Computed values

Formula  System  Theory  Remark  Result
aniline adsorbed on GaN(10-10), with one OH on each top Ga and one H on each top N  non-dissociative adsorption, θ = 1.01 nm⁻²  r2SCAN+rVV10  -  net Bader charge on the adsorbate 0.04 e; vacuum level shift on adsorption -0.32 eV
adsorbate-free RuAl(110)  ordered monolayer of the phosphonic acid C10H6F17O3P (R-PO(OH)2 → RPO3H* + ½ H2, R = 1H,1H,2H,2H-perfluorodecyl), packing density 2.28 molecules/nm², 2 per supercell  BEEF-vdW on rev-vdW-DF2 geometries  not checked against measurements; r2SCAN+rVV10's magnetism here may be an artefact  reaction energy per molecule (from the uncoated surface and the gas, negative if favourable) -2.16 eV; work function of the uncoated surface 4.92 eV
pre-reaction complex of the gas-phase protolysis RhCl(PF3)2 + CH3CH(CH3)OH → Rh(CH3CH(CH3)O)(PF3)2 + HCl  2S+1 = 1  PBE0-D3(BJ)//ωB97X-D3(BJ)  not checked against measurements  enthalpy at 298 K relative to the separated reactants -117.7 kJ/mol
antipolar orthorhombic (Pbca) Hf0.5Zr0.5O2 with Se on 3.12% of the anion sites  stress-free, Hf$_{16}$Zr$_{16}$O$_{62}$Se$_{2}$ SQS supercell, one configuration  HSE06 on r2SCAN+rVV10 geometries  not checked against measurements  energy relative to the polar Pca21 phase -15.9 meV per formula unit
a bilayer of PtSSe (Se-Pt-S from the bottom) on PtS2 sliding from AbC AbC to AbC BcA stacking  sites lettered from the bottom, anions in capitals, strained to a common lattice  optB86b-vdW  not checked against measurements; sensitive to the choice of valence shells  interlayer binding energy (in AbC AbC stacking) 24.01 meV/Å²; sliding barrier (out of AbC AbC stacking) 39.36 meV per unit cell; sliding barrier per area (out of AbC AbC stacking) 3.543 meV/Å²; sliding barrier (out of AbC BcA stacking) 10.24 meV per unit cell; peak interlayer shear stress (out of AbC AbC stacking) 848 MPa
diamond cubic Si  defect pair of substitutional As and substitutional Zn, total magnetic moment 1 μB for q = 0 and 0 μB for q = -1  HISS  such values missed their lab check  vertical emission energy if radiative (electron capture at charge 0) 0.75 eV; vertical photoionization energy (electron release from charge -1) 1.12 eV; vertical emission energy if radiative (hole capture at charge -1) 0.30 eV; vertical photoionization energy (hole release from charge 0) 0.67 eV
hydroxylated α-cristobalite SiO$_{2}$(101) (single silanols, 4.9 OH/nm²)  band of the skeletal bend at CH bonded to two C and Hf (mixed with the bend of CH bonded to two C and Hf; skeletal bend at Hf bonded to six C and two O; the highest in wavenumber of 3 such; one mode per cell) at the reacting site after the step O-H* + Hf(MeCp)2Me(OMe) → O-Hf(MeCp)Me(OMe)* + MeCpH, 1.6 nm² per periodic cell  rev-vdW-DF2  such values missed their lab check in r2SCAN+rVV10; the product may have lower forms  harmonic wavenumber 844 cm-1
ferroelectric orthorhombic HfO$_{2}$  defect pair of Al incorporated on the Hf sublattice and Ta incorporated on the Hf sublattice, charge -1, spin 1/2, about C1 symmetry, nucleus: O with 1 Ta at 2.11 Å and 3 Hf at 2.12 to 2.26 Å, 2.11 Å from the atom with the most spin  r2SCAN on HSE06 geometries  the electron may be partly the host's own; the sign means little, as η is near 1  quadrupole coupling eQVzz/h of ¹⁷O -0.93 MHz